Formula & Space group & Case & Functional & Result \\
\hline
YTi0.5V0.5O3 & Pnma, orthorhombic & random alloy & r2SCAN+U & site-averaged size of the atomic-sphere spin moment on titanium 0.27 Bohr magnetons; site-averaged size of the atomic-sphere spin moment on vanadium 1.92 Bohr magnetons \\
Mo0.5Sn0.5O2 & P42/mnm & random alloy & r2SCAN+U & site-averaged size of the atomic-sphere spin moment on molybdenum 1.16 Bohr magnetons \\
Zr0.938Ru0.062O2 & P21/c & random alloy & DFT-r2SCAN & site-averaged size of the atomic-sphere spin moment on ruthenium 1.11 Bohr magnetons \\
Co2Fe0.25Mn0.75Al & Fm-3m, cubic & random alloy & DFT-r2SCAN & site-averaged size of the atomic-sphere spin moment on cobalt 0.98 Bohr magnetons; site-averaged size of the atomic-sphere spin moment on manganese 2.90 Bohr magnetons; site-averaged size of the atomic-sphere spin moment on iron 2.86 Bohr magnetons; site-averaged size of the atomic-sphere spin moment on aluminum 0.10 Bohr magnetons \\
Sr2V0.375Ti0.625O4 & I4/mmm & random alloy & r2SCAN+U & site-averaged size of the atomic-sphere spin moment on vanadium 0.77 Bohr magnetons \\
Cr2.5V2.5Si3 & I4/mcm, tetragonal & random alloy & DFT-r2SCAN & site-averaged size of the atomic-sphere spin moment on vanadium 0.60 Bohr magnetons; site-averaged size of the atomic-sphere spin moment on chromium 1.82 Bohr magnetons \\
Mn0.75Ti0.25B & Pnma & random alloy & DFT-r2SCAN & site-averaged size of the atomic-sphere spin moment on titanium 0.25 Bohr magnetons; site-averaged size of the atomic-sphere spin moment on manganese 2.06 Bohr magnetons; site-averaged size of the atomic-sphere spin moment on boron 0.07 Bohr magnetons \\
NiMgV2O7 & P2_1/c, monoclinic & random alloy & r2SCAN+U & site-averaged size of the atomic-sphere spin moment on nickel 1.69 Bohr magnetons \\
LaCu0.625Ga0.375O3 & R-3c, rhombohedral & random alloy & DFT-r2SCAN & site-averaged size of the atomic-sphere spin moment on copper 0.81 Bohr magnetons; site-averaged size of the atomic-sphere spin moment on oxygen 0.05 Bohr magnetons \\
GdNi0.5Fe0.5O3 & Pnma & random alloy & r2SCAN+U & site-averaged size of the atomic-sphere spin moment on gadolinium 6.86 Bohr magnetons; site-averaged size of the atomic-sphere spin moment on iron 3.81 Bohr magnetons; site-averaged size of the atomic-sphere spin moment on nickel 1.39 Bohr magnetons; site-averaged size of the atomic-sphere spin moment on oxygen 0.07 Bohr magnetons \\
(Ni0.75Fe0.25)2GeO4 & Fd-3m, cubic & random alloy & r2SCAN+U & site-averaged size of the atomic-sphere spin moment on iron 3.47 Bohr magnetons; site-averaged size of the atomic-sphere spin moment on nickel 1.70 Bohr magnetons; site-averaged size of the atomic-sphere spin moment on oxygen 0.07 Bohr magnetons \\
Si0.625Cr0.375Se2 & P2_1/c, monoclinic & random alloy & r2SCAN+rVV10 & site-averaged size of the atomic-sphere spin moment on chromium 2.26 Bohr magnetons; site-averaged size of the atomic-sphere spin moment on selenium 0.07 Bohr magnetons \\
GdV0.5Al0.5O3 & Pnma, orthorhombic & random alloy & r2SCAN+U & site-averaged size of the atomic-sphere spin moment on gadolinium 6.85 Bohr magnetons; site-averaged size of the atomic-sphere spin moment on vanadium 1.48 Bohr magnetons \\
Co2MnGe0.5Sn0.5 & Fm-3m, cubic & random alloy & DFT-r2SCAN & site-averaged size of the atomic-sphere spin moment on cobalt 1.04 Bohr magnetons; site-averaged size of the atomic-sphere spin moment on manganese 3.26 Bohr magnetons; site-averaged size of the atomic-sphere spin moment on tin 0.05 Bohr magnetons \\
CaNi0.25Fe0.75Si2O6 & C2/c, monoclinic & random alloy & r2SCAN+U & site-averaged size of the atomic-sphere spin moment on iron 3.45 Bohr magnetons; site-averaged size of the atomic-sphere spin moment on nickel 1.73 Bohr magnetons \\
LuV0.375Ni0.625O3 & Pnma, orthorhombic & random alloy & r2SCAN+U & site-averaged size of the atomic-sphere spin moment on nickel 1.65 Bohr magnetons; site-averaged size of the atomic-sphere spin moment on vanadium 0.37 Bohr magnetons \\